Calculated properties

O vacancy with Mg in place of Hf beside it near the interface of amorphous HfO2 on amorphous SiO2, distance from interface 1 into the amorphous HfO2: 0.3 Å; r2SCAN meta-GGA (remark: one site in one model; a lower structure may be missing; not checked against measurements); passivation reaction energy (negative if exothermic) exchanging atoms with hcp Mg and hcp Hf (Fermi level at mid-gap of amorphous HfO2): 0.88 eV